Computed values

Q: What does r2SCAN molecular dynamics give for one impact of a neutral 50 eV Ar atom on α-quartz SiO2(0001) with 9.7 geminal silanols per nm² after 6.3 OH per nm² were exchanged for Cl (incident at 90° to the surface plane, undeflected path 1.52 Å from Cl and 1.33 Å from O, respectively 0.7 Å above and 2.2 Å below the highest host atom, depth positive below that atom, target temperature 0 K) (remark: one trajectory, not a mean)?
A: The depth of the projectile (at 27 fs) is -0.27 Å, the depth of the projectile (at 31.9 fs) is 0.33 Å, the depth of the projectile (at 41.8 fs) is 1.49 Å, the depth of the projectile (at 49.9 fs) is 2.32 Å, the depth of the projectile (at 104.9 fs) is 5.22 Å and the depth of the projectile (at 278.9 fs) is 5.44 Å.